Calculated properties

| crystal | system | functional | remark | result |
|---|---|---|---|---|
| Si–Cl bond-breaking reaction in the aqueous acid hydrolysis of Si(OH)₃-Cl by H₃O⁺ | 3 further explicit waters, etchant at 1 mol/L, associative path | PBE0-D3(BJ)/SMD//B3LYP-D4 | this method missed its lab check; probably too high, as the hydronium must stay beside the bond | relative Gibbs energy of the pre-reactive complex (25 °C, separated reactants as zero) 25.3 kJ/mol; Gibbs free energy change at 25 °C from the separated reactants to transition state 1 (Si-O bond-forming step) 67.0 kJ/mol; free energy of the adduct intermediate relative to the isolated reactants at 25 °C 59.3 kJ/mol; free-energy change from the separated reactants to the second transition state (Si–Cl bond scission accompanied by hydrogen transfer) at 25 °C 54.2 kJ/mol; Gibbs free energy change from the separated reactants to the product complex at 25 °C 21.8 kJ/mol |
| HN(CH₃)₂ adsorbed on the Si-terminated (112) surface of tetragonal WSi₂ | - | optB88-vdW//rev-vdW-DF2 | the same calculation in rev-vdW-DF2 missed its lab check on binding energies | Gibbs free energy change on adsorption (harmonic) at 200 °C and 10 Pa -0.14 eV; Gibbs free energy change on adsorption (harmonic) at 300 °C and 10 Pa 0.11 eV; Gibbs free energy change on adsorption (harmonic) at 400 °C and 10 Pa 0.36 eV |
| the Σ33 (441)[1-10] symmetric tilt grain boundary in bcc Ta | - | PBEsol + Landauer transport | the same calculation in r2SCAN missed its lab check; may depend on the cell's size | RA product 0.720 fΩ m²; mean electron reflection probability 55.9 %; area-normalised Landauer conductance, G/A 0.7763 ×10¹⁵ S/m² |
| isolated neutral Ne–Zn atom pair | lowest electronic state found, head-on collision, by centre-of-mass energy | scalar-relativistic r2SCAN | not checked against measurements | r_min at 1 eV 1.963 angstrom; r_min at 3 eV 1.632 angstrom; r_min at 10 eV 1.330 angstrom; r_min at 30 eV 1.094 angstrom; r_min at 100 eV 0.852 angstrom; r_min at 300 eV 0.622 angstrom |
| gaseous Sb(CF3)2 | name: bis(trifluoromethyl)antimony | ωB97M-V//ωB97X-D3(BJ) | not checked against measurements | vertical ionization energy 9.40 eV; adiabatic ionisation energy to the rearranged cation 8.59 eV; VEA 2.31 eV; EA (adiabatic) 2.49 eV; negative-ion vertical detachment energy 2.61 eV |
| amorphous In-Ga-Zn-O (In:Ga:Zn = 4:1:1) | In atom (bonded to 5 O; 3.48 Å from the defect) at an O vacancy holding one H (charge +1; as H on metal; the missing O was bonded to 4 In; nearest metals In at 2.0 Å, In at 2.3 Å, In at 2.6 Å, In at 2.6 Å and In at 3.5 Å) | r2SCAN | such values missed their lab check, which had only other elements; a learned potential made the glass | indium-115 quadrupolar coupling C_Q 333 MHz; electric-field-gradient (EFG) asymmetry η 0.40 |
| P2O5-SiO2 glass with an atomic ratio Si:P of 8:1 (model composition Si₃₂P₄O₇₄) | reaction P=O + H2O → P(OH)-OH of one molecule with one P=O bond, at one 1.46 Å bond picked as typical, with the attacked P bonded to 4 O, and the double bond's O to 1 P | r2SCAN on r2SCAN+rVV10 geometries | not checked against measurements; the glass is a bond-switching model | reactant complex energy with respect to the isolated molecule and the empty glass -0.42 eV |
| Pca2_1 Hf₀.₅Zr₀.₅O₂ (111) slab in vacuum (2 cation layers) | polar axis c, Hf and Zr in alternate planes, with 1 × (OH⁻ added on the positive face and H⁺ added on the negative face) per 45 Å² cell | r2SCAN+rVV10 | not checked against measurements | eff. coordination no., cation layer 1 from the positive-polarization side 6.0; eff. coordination no., cation layer 2 from the positive-polarization side 5.8 |